Calculated properties

At the r²SCAN+U level, tetragonal Cr1 O6 Rh1 Te1 [P4_2nm] shows a volumetric mass density of 6.54 g/cm³ and an energy above the convex hull of competing phases of -1 meV/atom.

According to r²SCAN+U, monoclinic Li3 O8 V4 [C2/m] has a volumetric mass density of 4.10 g/cm³ and an energy above the convex hull of competing phases of 45 meV/atom.

According to r2SCAN, tetragonal Ag1 F6 K1 Rb2 [I4/m] has a net magnetization of 0.00 μ_B/atom.

According to r²SCAN+U, monoclinic Fe1 H2 O4 Sc1 [Cc] has an energy change from FM to the most stable non-FM ordering of -89.8 meV per magnetic atom.